DFT results

According to r²SCAN, CoPd2Ni4 (R3m, rhombohedral) has an atomic volume of 12.1 Å3/atom.
At the HSE level, Cs2CdGeTe4 (I-42m) shows an effective mass of electrons of 0.44 m₀.
According to r²SCAN, MgLa2HfO6 (R-3, rhombohedral) has an atomic volume of 13.1 Å3/atom.
According to rVV10, Cl substituting for O (site 1 of 3) in trivanadium heptaoxide (V3O7) (Pmmn, orthorhombic) (sublattice concentration 1/28) has a net spin magnetisation per cell of 5 μ_B and a highest spin moment of any atom of 1.060 μ_B.
According to PET-OMat-S (machine-learned potential), the (10-10) surface of GaAl5 (P-3m1) (4.9 Å film) has a surface energy γ of 0.80 J/m².
According to vdW-DF-cx, CrWN2(11-20) (R3m, rhombohedral) (t_film = 4.3 Å) (remark: not the ground state) has a total magnetic moment per atom of 0.69 μB per atom.
At the r²SCAN level, Pd7SnP2 (Fmmm) shows a mean density of states in a window of roughly ±0.2 eV centred on EF of 0.438 states/eV per atom.
According to HSE12s, GaB3N3P(11-20) (P3m1, trigonal) (t_film = 5.8 Å) has a computed lowest direct band-gap energy E_dir of 1.832 eV.